r2SCAN predicts that Nb6C5H (space group C2/m) has a density of 7.64 g/cm³, an energy above competing phases of 10 meV/atom, a cohesive energy of 7.22 eV/atom and a states at Fermi level of 0.35 per eV per atom.

r2SCAN gives NiMn4N5 (space group #87) a density of 6.40 g/cm³, an energy above competing phases of 51 meV/atom, a cohesive energy of 4.57 eV/atom and a states at Fermi level of 0.19 per eV per atom.

r2SCAN gives SrMnVO5 (space group #55) a density of 4.64 g/cm³, an energy above competing phases of 42 meV/atom and a cohesive energy of 5.68 eV/atom.

r2SCAN+rVV10 predicts that Mg2Cu2SnGe (space group #115) has a density of 5.61 g/cm³, an energy above competing phases of 45 meV/atom, a cohesive energy of 3.39 eV/atom and a states at Fermi level of 0.33 per eV per atom.

vdW-DF-cx gives Bi2Te3 (space group P63/mmc) a density of 7.82 g/cm³, an energy above competing phases of 10 meV/atom and a states at Fermi level of 0.00 per eV per atom. In experiments on Bi2Te3 (rhombohedral, R-3m), the density is 7.7 g/cm³ (293 K).

r2SCAN+rVV10 gives Po3Se4 (space group C2/c) a density of 7.74 g/cm³, an energy above competing phases of 68 meV/atom, a cohesive energy of 2.59 eV/atom and a states at Fermi level of 0.41 per eV per atom.

r2SCAN+U predicts that BaCu2O4 (space group Cmmm) has a density of 4.98 g/cm³ and an energy above competing phases of -24 meV/atom.

r2SCAN gives HgTaO3 (space group #98) a density of 9.40 g/cm³, an energy above competing phases of -38 meV/atom and a cohesive energy of 5.69 eV/atom.

r2SCAN gives LaPaO4 (space group #141) a density of 8.56 g/cm³, an energy above competing phases of 36 meV/atom and a cohesive energy of 7.56 eV/atom.

r2SCAN+rVV10 predicts that TlSe-type TlInTe2 has a density of 7.23 g/cm³ and a cohesive energy of 2.96 eV/atom.

r2SCAN predicts that Hf2N (space group P-3m1) has a density of 13.25 g/cm³, an energy above competing phases of -2 meV/atom, a cohesive energy of 7.20 eV/atom and a states at Fermi level of 0.71 per eV per atom.

r2SCAN predicts that Ta9Nb4O10 (space group #123) has a density of 11.93 g/cm³, an energy above competing phases of 43 meV/atom, a cohesive energy of 7.34 eV/atom and a states at Fermi level of 0.44 per eV per atom.

r2SCAN gives LiCu3Re6Te3Se6S2 (space group #167) a density of 7.54 g/cm³, an energy above competing phases of 35 meV/atom and a cohesive energy of 4.52 eV/atom.

r2SCAN predicts that Ta3C2H (space group R3m) has a density of 14.36 g/cm³, an energy above competing phases of 29 meV/atom, a cohesive energy of 7.49 eV/atom and a states at Fermi level of 0.37 per eV per atom.

rev-vdW-DF2 gives NH4MgF3 (space group #115) a density of 2.41 g/cm³ and an energy above competing phases of 1 meV/atom.

r2SCAN gives KNa3Ta4Si8O28 (space group P1) a density of 4.44 g/cm³, an energy above competing phases of 20 meV/atom and a cohesive energy of 6.44 eV/atom.

r2SCAN predicts that alpha-KNO3 (space group Pnma) has a density of 2.16 g/cm³, an energy above competing phases of -145 meV/atom and a cohesive energy of 3.87 eV/atom. When KNO3 (Pnma) is measured, the density is 2.11 g/cm³ (α, 289 K) and the cohesive energy is 1804.1 kJ/mol (enthalpy of atomisation at 298 K).

r2SCAN+U predicts that FeB2O4 (space group #122) has a density of 3.59 g/cm³ and an energy above competing phases of -3 meV/atom.

r2SCAN+rVV10 predicts that Cs2MgSn (space group P63/mmc) has a density of 3.84 g/cm³, an energy above competing phases of 73 meV/atom and a cohesive energy of 1.91 eV/atom.

r2SCAN gives Mg4RhAu6Ga6 (space group #229) a density of 10.31 g/cm³, an energy above competing phases of 44 meV/atom, a cohesive energy of 3.35 eV/atom and a states at Fermi level of 0.18 per eV per atom.

r2SCAN+rVV10 predicts that OsAlP (space group #41) has a density of 9.62 g/cm³, an energy above competing phases of 166 meV/atom and a cohesive energy of 5.71 eV/atom.

r2SCAN gives SiB2S3 (space group R-3m) a density of 1.87 g/cm³, an energy above competing phases of 35 meV/atom and a cohesive energy of 4.86 eV/atom.

r2SCAN+rVV10 gives PoO(SeO3) (space group #26) a density of 6.91 g/cm³, an energy above competing phases of 84 meV/atom and a cohesive energy of 3.69 eV/atom.

r2SCAN gives Ca5Ga6O14 (space group #36) a density of 4.13 g/cm³, an energy above competing phases of 2 meV/atom and a cohesive energy of 5.28 eV/atom.